DFT-LDA gives PtW in P4/nmm a calculated band gap of 0.0 eV.
vdW-DF3-opt1 gives Ga2NiCa in Cmcm a density of states within about 0.2 eV of the Fermi level of 0.465 states/eV per atom.